{"formula": "kyanite (Al2SiO5)", "sg": "P-1", "lab value": "formation enthalpy -2594.2 kJ/mol (kyanite, 298 K, assessed for consistency with phase equilibria)", "xc": "r2SCAN", "formation energy [eV/atom]": -3.21}